First-principles data

monoclinic Ca5Rh2 in C2/m
functional: r2SCAN
mean net atomic charge of Ca from Bader analysis: 0.96 e
mean net atomic charge of Rh from Bader analysis: -2.41 e

tetragonal CaAu8Zn4 in I4/mmm
functional: r2SCAN
mean net atomic charge of Ca from Bader analysis: 1.49 e
mean net atomic charge of Au from Bader analysis: -0.46 e
mean net atomic charge of Zn from Bader analysis: 0.55 e

orthorhombic V3Rh2Ir in Cmmm
functional: r2SCAN
mean net atomic charge of V from Bader analysis: 1.11 e
mean net atomic charge of Rh from Bader analysis: -1.00 e
mean net atomic charge of Ir from Bader analysis: -1.31 e

TaMn2Fe5 in I4/mmm
functional: r2SCAN
mean net atomic charge of Ta from Bader analysis: 0.86 e
mean net atomic charge of Mn from Bader analysis: 0.17 e
mean net atomic charge of Fe from Bader analysis: -0.24 e

triclinic RbSnSeS2 in P-1
functional: r²SCAN+rVV10
mean net atomic charge of Rb from Bader analysis: 0.84 e
mean net atomic charge of Sn from Bader analysis: 1.51 e
mean net atomic charge of Se from Bader analysis: -0.84 e
mean net atomic charge of S from Bader analysis: -0.75 e

orthorhombic Sc2Ir3Ga9 in Cmcm
functional: r2SCAN
mean net atomic charge of Sc from Bader analysis: 1.55 e
mean net atomic charge of Ir from Bader analysis: -1.55 e
mean net atomic charge of Ga from Bader analysis: 0.17 e

CdI2-type hafnium diselenide
functional: r²SCAN+rVV10
mean net atomic charge of Hf from Bader analysis: 2.09 e
mean net atomic charge of Se from Bader analysis: -1.04 e

cubic CaLaAgGe in F-43m
functional: r2SCAN
mean net atomic charge of Ca from Bader analysis: 1.35 e
mean net atomic charge of La from Bader analysis: 1.39 e
mean net atomic charge of Ag from Bader analysis: -1.05 e
mean net atomic charge of Ge from Bader analysis: -1.69 e

monoclinic ScPtP in P2_1/m
functional: r2SCAN
mean net atomic charge of Sc from Bader analysis: 1.63 e
mean net atomic charge of Pt from Bader analysis: -0.80 e
mean net atomic charge of P from Bader analysis: -0.83 e

hexagonal thallium metal in P6_3/mmc
functional: r2SCAN
mean net atomic charge of Tl from Bader analysis: 0.00 e

cubic ScZrPd2 in Fm-3m
functional: r2SCAN
mean net atomic charge of Sc from Bader analysis: 1.60 e
mean net atomic charge of Zr from Bader analysis: 1.57 e
mean net atomic charge of Pd from Bader analysis: -1.58 e

Sr2NiPd4Sn3 in P-4m2
functional: r2SCAN
mean net atomic charge of Sr from Bader analysis: 1.42 e
mean net atomic charge of Ni from Bader analysis: -0.04 e
mean net atomic charge of Pd from Bader analysis: -0.84 e
mean net atomic charge of Sn from Bader analysis: 0.18 e